* adsorbate-free (1̄11) face of monoclinic-phase HfO₂, band of the symmetric N-C stretch of CH3 bonded to N (the lower in wavenumber of 2 such; one mode per cell) at the reacting site after the step SiMe2(NMe2)2 → SiMe2(NMe2)* + NMe2*, A_cell = 1.3 nm²: rev-vdW-DF2 (remark: the product may have lower forms) avg. bond length (stretching bonds) 1.482 angstrom
* the reaction Si3H8* → SiH3SiH2* + SiH3* on Si-terminated C54-TiSi2(111) precovered with 3.7 N(CH3)2 per nm², 1.36 nm² cell: r²SCAN+rVV10//rev-vdW-DF2 (remark: not checked against measurements; an adsorbed state may be short-lived; it may split as it lands) energy of reaction with all species adsorbed separately -0.08 eV
* the reaction AlCl2I* → AlClI* + Cl* on Al-terminated NiAl(100): r²SCAN+rVV10//rev-vdW-DF2 (remark: the same calculation in rev-vdW-DF2 missed its lab check) forward barrier E_a,fwd, referenced to the adsorbed reactant 0.36 eV, E_a,app (from the gas-phase reactant) -2.71 eV
* bare (100) face of diamond, reconstructed 2×1 with symmetric dimers, surface C atom (bonded to H and 3 C; 0.1 Å above the adsorbate-free surface's top heavy atom) beside reacted EtSH (split into C2H5S (on C) and H (on C)), adsorption density 0.99 nm⁻²: r²SCAN on r²SCAN+rVV10 geometries (remark: other products may be lower) ground-state Bader charge of C 0.01 e, Bader charge on core-ionised C, counting the hole's positive charge -0.94 e